{"compound": "HF with trifluoroacetic acid, 270 °C, 15000 Pa", "method": "PBE-D3", "remark": "the pressure is the additive's, beside 1,000 Pa of HF", "helper's saddle energy on nitride [eV]": -0.64, "helper's share of the nitride's rate": 0.90, "helper's saddle energy on oxide [eV]": 0.03, "log10 of the selectivity for nitride": 3.73}